According to DFT-r2SCAN, NiCuIn3 (space group P3m1, #156) has a DOS within ~0.4 eV of E_F of 0.244 states/eV per atom.